Crystal  Space group  System  Functional  Result
zinc-blende GaSb  -  -3.6% biaxial (001) strain at constant perpendicular cell length  DFT (PBEsol)  mean distance to the nearest neighbour 2.583 Å; shortest distance from Sb to its first shell of neighbours 2.583 Å; longest distance from Sb to its first shell of neighbours 2.583 Å
TiSiC2  P-4m2  on the lattice of GeSiC2  DFT (PBEsol)  mean distance to the nearest neighbour 1.912 Å; mean distance from the Ti site to its 4 nearest neighbours 1.991 Å
CuAl2  Cmcm  on the lattice of TiAl2  DFT (PBEsol)  mean distance to the nearest neighbour 2.723 Å; mean distance from the Cu site to its 12 nearest neighbours 2.813 Å
wurtzite ZnS  #186  +1.6% biaxial (0001) strain at constant perpendicular cell length  DFT (PBEsol)  mean distance to the nearest neighbour 2.340 Å; shortest distance from Zn to its first shell of neighbours 2.340 Å; longest distance from Zn to its first shell of neighbours 2.345 Å
BaGe  #63  lattice parameters set to BaSi values  DFT (PBEsol)  mean distance to the nearest neighbour 2.942 Å; mean distance from the Ge site to its 2 nearest neighbours 2.552 Å
SnSi3  #115  lattice parameters set to GeSi3 values  DFT (PBEsol)  mean distance to the nearest neighbour 2.336 Å; mean distance from the Sn site to its 4 nearest neighbours 2.463 Å
YRh3C  Pm-3m  on the lattice of YRh3B  DFT (PBEsol)  mean distance to the nearest neighbour 2.247 Å; mean distance from the C site to its 6 nearest neighbours 2.075 Å
Hg2STe  P3m1  on the lattice of Cd2STe  DFT (PBEsol)  mean distance to the nearest neighbour 2.600 Å; mean distance from the Hg site to its 4 nearest neighbours 2.676 Å
rock-salt NaF  Fm-3m  -3% uniaxial strain along [110], other dimensions held  DFT (PBEsol)  mean distance to the nearest neighbour 2.282 Å; shortest distance from F to its first shell of neighbours 2.282 Å; longest distance from F to its first shell of neighbours 2.316 Å
Ti2CSn  #194  lattice parameters set to Ti2CGe values  DFT (PBEsol)  mean distance to the nearest neighbour 2.244 Å; mean distance from the Sn site to its 12 nearest neighbours 2.912 Å
delafossite AgInO2  -  +3.6% biaxial (0001) strain at constant perpendicular cell length  DFT (PBEsol)  mean distance to the nearest neighbour 2.122 Å; shortest distance from Ag to its first shell of neighbours 2.087 Å; longest distance from Ag to its first shell of neighbours 2.087 Å
Ga2NP  #160  lattice parameters set to Al2NP values  DFT (PBEsol)  mean distance to the nearest neighbour 2.043 Å; mean distance from the Ga site to its first shell of neighbours 2.033 Å
α-MoB2  -  lattice parameters set to NbB2 values  DFT (PBEsol)  mean distance to the nearest neighbour 2.001 Å; mean distance from the Mo site to its 12 nearest neighbours 2.429 Å
CuRhO2  R-3m  on the lattice of NaRhO2  DFT (PBEsol)  mean distance to the nearest neighbour 2.155 Å; mean distance from the Cu site to its 6 nearest neighbours 2.321 Å
rock-salt PbSe  #225  [001] axis strained by +3.6%, remaining dimensions unchanged  DFT (PBEsol)  mean distance to the nearest neighbour 3.052 Å; shortest distance from Pb to its first shell of neighbours 3.052 Å; longest distance from Pb to its first shell of neighbours 3.162 Å
half-Heusler ScNiSb  -  [001] axis strained by +2.4%, remaining dimensions unchanged  DFT (PBEsol)  mean distance to the nearest neighbour 2.635 Å; shortest distance from Sb to its first shell of neighbours 2.635 Å; longest distance from Sb to its first shell of neighbours 2.635 Å